[GGA-PBEsol] TiRb₂Cl₄Br₂(100) surface (#139), 10.7 Å thin film: electron affinity = 4.84 eV